Compound & System & Functional & Remark & Result \\
\hline
bare (111) face of copper & reaction Hf(NMe2)4 → C8H23HfN4* + H* (by C-H scission; Hf(NMe2)4 = tetrakis(dimethylamido)hafnium) at a full inhibitor layer of iodoethane (bound by EtI → C2H5* + I*; 2.7 per nm²), less one molecule per cell,, lateral cell area 1.48 nm², under 10 Pa of gas & transition-state theory on rev-vdW-DF2//r2SCAN+rVV10 & not checked against measurements; an unconfirmed saddle; assumes that the H is carried off; with estimated vibrations & lg(r$_{net}$ / s⁻¹) per site, competing pathways excluded, T = 150 °C -4.0; lg(r$_{net}$ / s⁻¹) per site, competing pathways excluded, T = 250 °C -4.3; lg(r$_{net}$ / s⁻¹) per site, competing pathways excluded, T = 350 °C -4.5 \\
non-crystalline Si$_{3}$N$_{4}$ with 4.3 surface NH$_{2}$ and 4.3 surface NH per square nanometer & reaction N-H* + HfCp2Cl2 → N-Hf(C5H5)2Cl* + HCl (HfCp2Cl2 = dichlorobis(cyclopentadienyl)hafnium) at a full inhibitor layer of acetylacetone (enol) (bound by Hacac + NH2* → C5H7O2* + NH3; 3.4 per nm²), less one molecule per cell,, lateral cell area 1.16 nm², under 10 Pa of gas & transition-state theory on ωB97M-V//r2SCAN+rVV10 & not checked against measurements; from a constrained structure, not a true saddle; its edge-sharing tetrahedra may be unusually reactive; one patch of a glass that a learned potential made; the products lie above the transition state; the slab has a lower form; with estimated vibrations & lg(r$_{net}$ / s⁻¹) per site, competing pathways excluded, T = 150 °C -21.2; lg(r$_{net}$ / s⁻¹) per site, competing pathways excluded, T = 250 °C -17.6; lg(r$_{net}$ / s⁻¹) per site, competing pathways excluded, T = 350 °C -15.1 \\
Mo native oxide, modeled as a-MoO$_{3}$ with 4.1 OH/nm² & reaction O-H* + Mo(cht)(CO)3 → O-Mo(CO)3(cht·H)* (Mo(cht)(CO)3 = tricarbonyl(cycloheptatriene)molybdenum), lateral cell area 1.46 nm², under 10 Pa of gas & transition-state theory on rev-vdW-DF2//r2SCAN+rVV10 & this method missed its lab check on sticking probabilities; an electron probably moves on adsorption; its electronic state is in doubt; one patch of a glass that a learned potential made; with estimated vibrations & lg(r$_{net}$ / s⁻¹) per site, competing pathways excluded, T = 150 °C -16.0; lg(r$_{net}$ / s⁻¹) per site, competing pathways excluded, T = 250 °C -13.4; lg(r$_{net}$ / s⁻¹) per site, competing pathways excluded, T = 350 °C -11.6; lg(r$_{net}$ / s⁻¹) per site, competing pathways excluded, T = 450 °C -10.3 \\
a-SiO$_{2}$ with a surface OH coverage of 4.1 per nm² & reaction [C4H7O2]* + Ru(tmm)(CO)3 → [C4H7O2]Ru(tmm)(CO)2* + CO (Ru(tmm)(CO)3 = tricarbonyl(trimethylenemethane)ruthenium) at a full inhibitor layer of butanoic acid (bound by nPrCOOH + OH* → C4H7O2* + H2O; 3.4 per nm²), lateral cell area 1.45 nm², under 10 Pa of gas & transition-state theory on rev-vdW-DF2//r2SCAN+rVV10 & not checked against measurements; an unconfirmed saddle; one patch of a glass that a learned potential made; the slab has a lower form; with estimated vibrations & lg(r$_{net}$ / s⁻¹) per site, competing pathways excluded, T = 150 °C -18.8; lg(r$_{net}$ / s⁻¹) per site, competing pathways excluded, T = 250 °C -15.6; lg(r$_{net}$ / s⁻¹) per site, competing pathways excluded, T = 350 °C -13.3 \\